Simulation summary

r²SCAN on HSE06 geometries predicts that Au on Si's site in 3C-SiC (space group F-43m) (3C polytype, charge 0, spin 3/2, about Td symmetry, nucleus: C with 4 Si at 1.88 to 1.89 Å, 4.78 Å from the atom with the most spin, mean of 12 alike) (remark: in a test radical the isotropic part was over 25% off the all-electron value) has an A_iso(¹³C) of 6.25 MHz and an axial component b of the carbon-13 hyperfine tensor (A∥ = a + 2b) of 1.40 MHz.
DD-PBE0 on HSE06 geometries predicts that Ge on C's site next to Mg on C's site in C (space group Fd-3m) (charge -1, spin 1/2, about Cs symmetry, nucleus: C with 2 C at 1.44 Å, 1 Mg at 1.81 Å and 1 Ge at 2.01 Å, with the most spin) has an A_iso(¹³C) of 135 MHz, an axial component b of the carbon-13 hyperfine tensor (A∥ = a + 2b) of 47.2 MHz and an atomic spin population (Voronoi partitioning) of 0.398 electrons.